r²SCAN gives an O atom (bonded to 1 In and 3 Zn; to 4 Zn without the defect; 3.75 Å from the defect) at interstitial H (charge +1; as a hydroxyl; nearest metals In at 2.5 Å, Zn at 2.5 Å, Zn at 2.6 Å, Zn at 2.8 Å and Zn at 2.8 Å) in amorphous ternary oxide containing indium and zinc in a mole ratio of 1 to 5 (remark: such values missed their lab check; a learned potential made the glass; includes a lasting rearrangement of the glass) a quadrupole coupling C_Q of ¹⁷O of -1.88 MHz and a field-gradient asymmetry η of 0.69.

r2SCAN with semicore states predicts that an O atom (bonded to 1 In and 2 Ga at 1.84 to 2.12 Å) in amorphous ternary oxide containing indium and gallium in a mole ratio of 1 to 5 (defect-free, quenched sample 7) (remark: such values missed their lab check; a learned potential made the glass) has a quadrupole coupling C_Q of ¹⁷O of 3.57 MHz.

LAK on r2SCAN geometries predicts that an O atom (bonded to 3 In and 1 Ga at 1.90 to 2.65 Å) in amorphous ternary oxide containing indium and gallium in a mole ratio of 2 to 1 (defect-free, quenched sample 8) (remark: such values missed their lab check; a learned potential made the glass; the sign means little, as η is near 1) has a quadrupole coupling C_Q of ¹⁷O of 2.31 MHz.

r²SCAN gives an O atom (bonded to 1 Ga and 3 Zn; to 1 Ga and 2 Zn without the defect; 2.89 Å from the defect) at an O vacancy (charge 0; the missing O was bonded to 1 In, 2 Ga and 1 Zn; nearest metals In at 1.6 Å, Ga at 2.0 Å, Zn at 2.1 Å, Ga at 2.2 Å and Zn at 3.6 Å) in amorphous indium gallium zinc oxide with an atomic ratio of In:Ga:Zn = 1:3:2 (remark: such values missed their lab check; a learned potential made the glass; the sign means little, as η is near 1) a quadrupole coupling C_Q of ¹⁷O of 3.89 MHz and a field-gradient asymmetry η of 0.94.

HSE06 on r2SCAN geometries predicts that an O atom (neighbours Ga at 1.80 Å (which has 4 O), Ga at 1.81 Å (4 O); 3.35 Å from the defect) at an O vacancy (charge 0; the missing O was bonded to 3 Ga; nearest metals Ga at 1.5 Å, Ga at 1.7 Å, Ga at 2.4 Å, Ga at 3.1 Å and Ga at 3.4 Å) in amorphous Ga-Zn oxide (Ga:Zn = 5:1) (remark: such values missed their lab check; a learned potential made the glass) has a quadrupole coupling C_Q of ¹⁷O of -4.87 MHz and a field-gradient asymmetry η of 0.57.

r2SCAN with semicore states predicts that an O atom (bonded to 3 In and 1 Ga at 1.98 to 2.27 Å) in amorphous indium gallium zinc oxide with an atomic ratio of In:Ga:Zn = 3:1:1 (defect-free, quenched sample 7) (remark: such values missed their lab check; a learned potential made the glass) has a quadrupole coupling C_Q of ¹⁷O of 2.79 MHz.

r²SCAN predicts that an O atom (bonded to 2 Ga and 1 Zn; 2.92 Å from the defect) at interstitial H (charge -1; as H on metal; nearest metals Zn at 1.6 Å, Zn at 1.7 Å, Ga at 2.5 Å, Zn at 2.9 Å and Zn at 2.9 Å) in amorphous ternary oxide containing gallium and zinc in a mole ratio of 1 to 2 (remark: such values missed their lab check; a learned potential made the glass; usually not the lowest form at this charge; includes a lasting rearrangement of the glass) has a quadrupole coupling C_Q of ¹⁷O of 5.36 MHz and a field-gradient asymmetry η of 0.46.

LAK on r2SCAN geometries gives an O atom (bonded to 2 Ga and 1 Zn; 2.01 Å from the defect) at interstitial H (charge +1; as a hydroxyl; nearest metals Zn at 2.3 Å, Ga at 2.6 Å, In at 2.6 Å, In at 2.7 Å and Ga at 2.9 Å) in amorphous In-Ga-Zn oxide (In:Ga:Zn = 2:3:1) (remark: such values missed their lab check; a learned potential made the glass) a quadrupole coupling C_Q of ¹⁷O of -4.52 MHz.

r²SCAN predicts that an O atom (bonded to 3 In and 1 Zn; 3.72 Å from the defect) at an O vacancy with one H 2.8 Å away (charge -1; as H on metal; the missing O was bonded to 3 In; the metals nearest to the vacant site are In at 1.5 Å, In at 1.9 Å, In at 2.3 Å, In at 2.8 Å and In at 3.4 Å) in amorphous ternary oxide containing indium and zinc in a mole ratio of 5 to 1 (remark: such values missed their lab check; a learned potential made the glass; metals trap two of the electrons, and in HSE06 such forms are almost never as stable as charge +1) has a quadrupole coupling C_Q of ¹⁷O of -2.19 MHz and a field-gradient asymmetry η of 0.56.

LAK on r2SCAN geometries gives an O atom (bonded to 2 In and 1 Ga; 2.84 Å from the defect) at an O vacancy holding one H (charge -1; as H on metal; the missing O was bonded to 4 In; nearest metals In at 2.0 Å, In at 2.1 Å, In at 2.3 Å, In at 2.4 Å and In at 3.8 Å) in amorphous ternary oxide containing indium and gallium in a mole ratio of 1 to 1 (remark: such values missed their lab check; a learned potential made the glass; it may ionize in a larger cell; metals trap two of the electrons, and in HSE06 such forms are almost never as stable as charge +1) a quadrupole coupling C_Q of ¹⁷O of 4.66 MHz.

HSE06 on r2SCAN geometries predicts that an O atom (bonded to 3 In; 3.05 Å from the defect) at interstitial H (charge +1; as a hydroxyl; nearest metals Ga at 2.4 Å, In at 2.6 Å, In at 2.7 Å, In at 3.4 Å and In at 3.6 Å) in amorphous In-Ga oxide (In:Ga = 3:1) (remark: such values missed their lab check; a learned potential made the glass) has a quadrupole coupling C_Q of ¹⁷O of 4.71 MHz.

HSE06 on r2SCAN geometries predicts that an O atom (bonded to 2 Ga and 1 Zn; 3.73 Å from the defect) at an O vacancy (charge 0; the missing O was bonded to 3 Ga; nearest metals Ga at 1.6 Å, Ga at 1.7 Å, Zn at 3.4 Å, Zn at 3.4 Å and Ga at 3.5 Å) in amorphous ternary oxide containing gallium and zinc in a mole ratio of 2 to 1 (remark: such values missed their lab check; a learned potential made the glass; includes a lasting rearrangement of the glass) has a quadrupole coupling C_Q of ¹⁷O of 4.95 MHz.

LAK on r2SCAN geometries predicts that an O atom (bonded to 4 Ga at 1.83 to 2.31 Å) in Ga$_2$O$_3$ in the amorphous state (defect-free, quenched sample 5) (remark: such values missed their lab check; a learned potential made the glass) has a quadrupole coupling C_Q of ¹⁷O of -3.16 MHz.

LAK on r2SCAN geometries gives an O atom (bonded to 1 In and 2 Ga; 2.87 Å from the defect) at an O vacancy holding one H (charge +1; as H on metal; the missing O was bonded to 1 In, 1 Ga and 1 Zn; nearest metals Ga at 1.9 Å, In at 2.1 Å, Zn at 2.2 Å, Ga at 3.5 Å and Zn at 3.6 Å) in amorphous indium gallium zinc oxide with an atomic ratio of In:Ga:Zn = 1:4:1 (remark: such values missed their lab check; a learned potential made the glass) a quadrupole coupling C_Q of ¹⁷O of 6.39 MHz.

HSE06 on r2SCAN geometries gives an O atom (bonded to 3 In and 1 Zn; 2.60 Å from the defect) at interstitial H (charge +1; as a hydroxyl; nearest metals Ga at 2.5 Å, Zn at 2.6 Å, In at 3.0 Å, Zn at 3.0 Å and Zn at 3.1 Å) in amorphous In-Ga-Zn oxide (In:Ga:Zn = 1:3:6) (remark: such values missed their lab check; a learned potential made the glass) a quadrupole coupling C_Q of ¹⁷O of 3.81 MHz.

r²SCAN gives an O atom (bonded to 3 Ga; 3.95 Å from the defect) at interstitial H (charge +1; as a hydroxyl; nearest metals Zn at 2.4 Å, Zn at 2.4 Å, Zn at 2.6 Å, Ga at 2.7 Å and Zn at 2.7 Å) in amorphous Ga-Zn oxide (Ga:Zn = 1:1) (remark: such values missed their lab check; a learned potential made the glass; includes a lasting rearrangement of the glass) a quadrupole coupling C_Q of ¹⁷O of 6.33 MHz and a field-gradient asymmetry η of 0.45.

LAK on r2SCAN geometries predicts that an O atom (bonded to 4 In; to 3 In without the defect; 3.58 Å from the defect) at an O vacancy (charge +2; the missing O was bonded to 2 In, 1 Ga and 1 Zn; nearest metals Ga at 2.0 Å, In at 2.1 Å, Zn at 2.2 Å, In at 2.2 Å and In at 3.4 Å) in amorphous indium gallium zinc oxide with an atomic ratio of In:Ga:Zn = 3:2:1 (remark: such values missed their lab check; a learned potential made the glass) has a quadrupole coupling C_Q of ¹⁷O of 1.97 MHz.

LAK on r2SCAN geometries predicts that an O atom (bonded to 2 In and 2 Ga at 1.97 to 2.25 Å) in amorphous ternary oxide containing indium and gallium in a mole ratio of 1 to 2 (defect-free, quenched sample 7) (remark: such values missed their lab check; a learned potential made the glass) has a quadrupole coupling C_Q of ¹⁷O of -2.02 MHz.

HSE06 on r2SCAN geometries gives an O atom (bonded to 2 Ga and 2 Zn; 2.66 Å from the defect) at an O vacancy with one H 3.5 Å away (charge -1; as H on metal; the missing O was bonded to 1 In and 3 Zn; the metals nearest to the vacant site are In at 1.6 Å, In at 1.8 Å, Zn at 2.0 Å, Zn at 3.6 Å and In at 3.9 Å) in amorphous phase of InGaZnO$_4$ (270 K/ps quench) (remark: such values missed their lab check; a learned potential made the glass; metals trap two of the electrons, and in HSE06 such forms are almost never as stable as charge +1; includes a lasting rearrangement of the glass; the sign means little, as η is near 1) a quadrupole coupling C_Q of ¹⁷O of -2.72 MHz.

r2SCAN with semicore states gives an O atom (bonded to 4 In at 2.11 to 2.25 Å) in amorphous indium gallium zinc oxide with an atomic ratio of In:Ga:Zn = 10:1:1 (defect-free, quenched sample 7) (remark: such values missed their lab check; a learned potential made the glass) a quadrupole coupling C_Q of ¹⁷O of 2.73 MHz.

HSE06 on r2SCAN geometries predicts that an O atom (bonded to 2 Ga and 1 Zn; 3.29 Å from the defect) at an O vacancy with one H 2.8 Å away (charge -1; as H on metal; the missing O was bonded to 1 In, 1 Ga and 2 Zn; the metals nearest to the vacant site are Ga at 1.5 Å, In at 1.8 Å, Zn at 2.7 Å, Zn at 2.9 Å and Zn at 3.0 Å) in amorphous indium gallium zinc oxide with an atomic ratio of In:Ga:Zn = 3:1:2 (remark: such values missed their lab check; a learned potential made the glass; it may ionize in a larger cell; metals trap two of the electrons, and in HSE06 such forms are almost never as stable as charge +1) has a quadrupole coupling C_Q of ¹⁷O of 5.42 MHz.

r²SCAN predicts that an O atom (bonded to 2 Ga and 1 Zn; 3.23 Å from the defect) at interstitial H (charge -1; as a hydroxyl; nearest metals Zn at 2.5 Å, Ga at 2.5 Å, Ga at 2.6 Å, Zn at 2.9 Å and Ga at 3.1 Å) in amorphous indium gallium zinc oxide with an atomic ratio of In:Ga:Zn = 1:2:1 (remark: such values missed their lab check; a learned potential made the glass; it may ionize in a larger cell; metals trap two of the electrons, and in HSE06 such forms are almost never as stable as charge +1; includes a lasting rearrangement of the glass) has a quadrupole coupling C_Q of ¹⁷O of 5.02 MHz and a field-gradient asymmetry η of 0.22.

LAK on r2SCAN geometries predicts that an O atom (bonded to 1 Ga and 3 Zn; 3.06 Å from the defect) at an O vacancy holding one H (charge -1; as H on metal; the missing O was bonded to 4 In; nearest metals In at 1.7 Å, In at 1.8 Å, In at 2.2 Å, In at 2.4 Å and Zn at 3.2 Å) in amorphous indium gallium zinc oxide with an atomic ratio of In:Ga:Zn = 5:1:3 (remark: such values missed their lab check; a learned potential made the glass; it may ionize in a larger cell; metals trap two of the electrons, and in HSE06 such forms are almost never as stable as charge +1) has a quadrupole coupling C_Q of ¹⁷O of -1.41 MHz.

r²SCAN predicts that an O atom (bonded to 1 In and 2 Zn; to 1 In and 3 Zn without the defect; 2.67 Å from the defect) at an O vacancy holding one H (charge +1; as H on metal; the missing O was bonded to 1 In and 3 Zn; nearest metals Zn at 1.8 Å, Zn at 1.8 Å, Zn at 2.0 Å, In at 2.4 Å and Ga at 3.6 Å) in amorphous In-Ga-Zn oxide (In:Ga:Zn = 1:1:4) (remark: such values missed their lab check; a learned potential made the glass) has a quadrupole coupling C_Q of ¹⁷O of -5.15 MHz and a field-gradient asymmetry η of 0.67.

HSE06 on r2SCAN geometries gives an O atom (bonded to 2 In and 1 Ga; to 3 In and 1 Ga without the defect; 3.43 Å from the defect) at interstitial H (charge -1; as a hydroxyl; nearest metals Zn at 2.6 Å, In at 2.7 Å, Ga at 2.8 Å, Zn at 2.8 Å and In at 2.8 Å) in amorphous indium gallium zinc oxide with an atomic ratio of In:Ga:Zn = 5:1:6 (remark: such values missed their lab check; a learned potential made the glass; it may ionize in a larger cell; metals trap two of the electrons, and in HSE06 such forms are almost never as stable as charge +1) a quadrupole coupling C_Q of ¹⁷O of 4.52 MHz.

r2SCAN with semicore states gives an O atom (bonded to 2 In, 1 Ga and 1 Zn at 1.95 to 2.30 Å) (the lower in coupling of 2 such) in amorphous In-Ga-Zn oxide (In:Ga:Zn = 2:1:1) (defect-free, quenched sample 8) (remark: such values missed their lab check; a learned potential made the glass; the sign means little, as η is near 1) a quadrupole coupling C_Q of ¹⁷O of -1.96 MHz.

r²SCAN gives an O atom (bonded to 3 In; 3.15 Å from the defect) at interstitial H (charge -1; as H on metal; nearest metals In at 1.9 Å, In at 2.8 Å, In at 2.8 Å, In at 3.1 Å and In at 3.5 Å) in In$_2$O$_3$ in the amorphous state (remark: such values missed their lab check; a learned potential made the glass; usually not the lowest form at this charge; the sign means little, as η is near 1) a quadrupole coupling C_Q of ¹⁷O of 3.60 MHz and a field-gradient asymmetry η of 0.98.

LAK on r2SCAN geometries gives an O atom (bonded to 4 Zn; 2.70 Å from the defect) at interstitial H (charge +1; as a hydroxyl; nearest metals Zn at 2.3 Å, Zn at 2.5 Å, Zn at 2.5 Å, Zn at 2.6 Å and Zn at 2.7 Å) in amorphous ternary oxide containing gallium and zinc in a mole ratio of 1 to 5 (remark: such values missed their lab check; a learned potential made the glass) a quadrupole coupling C_Q of ¹⁷O of -1.03 MHz.

HSE06 on r2SCAN geometries predicts that an O atom (bonded to 3 In and 1 Zn; 2.89 Å from the defect) at an O vacancy holding two H (charge 0; as two H on metals; the missing O was bonded to 3 In; nearest metals In at 2.1 Å, In at 2.2 Å, In at 2.2 Å, In at 3.0 Å and In at 3.4 Å) in amorphous indium gallium zinc oxide with an atomic ratio of In:Ga:Zn = 4:1:1 (remark: such values missed their lab check; a learned potential made the glass) has a quadrupole coupling C_Q of ¹⁷O of -2.89 MHz.

LAK on r2SCAN geometries gives an O atom (bonded to 1 In, 1 Ga and 2 Zn; 3.38 Å from the defect) at an O vacancy (charge +2; the missing O was bonded to 2 In and 1 Ga; nearest metals Ga at 2.0 Å, In at 2.4 Å, In at 2.4 Å, Zn at 3.1 Å and Ga at 3.3 Å) in amorphous indium gallium zinc oxide with an atomic ratio of In:Ga:Zn = 2:1:2 (remark: such values missed their lab check; a learned potential made the glass) a quadrupole coupling C_Q of ¹⁷O of 2.82 MHz.

HSE06 on r2SCAN geometries gives an O atom (bonded to 2 In and 2 Zn; 3.85 Å from the defect) at an O vacancy holding one H (charge +1; as H on metal; the missing O was bonded to 1 In and 3 Zn; nearest metals In at 1.8 Å, Zn at 2.1 Å, Zn at 2.3 Å, Zn at 3.1 Å and Zn at 3.3 Å) in amorphous In-Zn oxide (In:Zn = 1:1) (remark: such values missed their lab check; a learned potential made the glass; includes a lasting rearrangement of the glass) a quadrupole coupling C_Q of ¹⁷O of -1.86 MHz.

HSE06 on r2SCAN geometries predicts that an O atom (bonded to 3 In and 1 Zn; 2.97 Å from the defect) at an O vacancy (charge 0; the missing O was bonded to 3 In and 1 Zn; nearest metals In at 2.0 Å, In at 2.1 Å, In at 2.5 Å, Zn at 2.8 Å and In at 3.0 Å) in amorphous ternary oxide containing indium and zinc in a mole ratio of 2 to 1 (remark: such values missed their lab check; a learned potential made the glass; it may ionize in a larger cell; the sign means little, as η is near 1) has a quadrupole coupling C_Q of ¹⁷O of 2.92 MHz.